Task: estimate the PBEsol on HSE06 geometries result for the aluminum–cadmium complex (Al_Ga–Cd_Ga) in GaN (charge 0, spin 1/2, about Cs symmetry, nucleus: Ga with 4 N at 1.93 to 1.95 Å, 1.94 Å from the atom with the most spin, mean of 2 alike) (remark: the isotropic part lacks core polarization).
Answer: isotropic ⁶⁹Ga hyperfine coupling a -47.0 MHz and axial ⁶⁹Ga hyperfine coupling b (A∥ = a + 2b) 1.89 MHz